Simulation summary

We ran r2SCAN on α-Zr in #194 and found that its resistivity times mean free path along worst axis is 16.1 ×10⁻¹⁶ Ω m².